Simulation summary

According to PBE, a neutral N-on-C antisite in Ti4CN3 [P4/mmm] (32-atom cell, from the pure elements) (remark: doubtful: it includes the strain energy of another functional's geometry) has a defect formation enthalpy ΔH$_{f}$ of -1.8 eV.
According to PBE, the neutral O vacancy in wurtzite magnesium monoxide (supercell of 36 atoms, under magnesium-rich conditions) (remark: doubtful: it includes the strain energy of another functional's geometry) has a defect formation enthalpy ΔH$_{f}$ of 0.9 eV.